Q: What does PET-OMat-S+D3(BJ) (machine-learned potential) give for trigonal Al1 Ga1 N1 P1 [#156] (-1% isotropic strain within the (0001) plane)?
A: The lowest optical phonon frequency at Γ (imaginary shown as negative) is 61.04 1/cm.